Ac2O6TiZn (space group Fm-3m); r²SCANh; calculated least direct gap 4.55 eV; density 8.72 g/cm³
HfSe2Tl (space group R-3m); r²SCAN+rVV10; density 8.64 g/cm³; energy above competing phases 35 meV/atom; cohesive energy 4.74 eV/atom; states at Fermi level 0.51 per eV per atom
IrTi(001) (space group Cmcm); GGA-PBE; work function 4.39 eV
CdCl2 (cadmium chloride) (space group C2/m); r²SCAN+D4; mean electron mass 0.39 m_e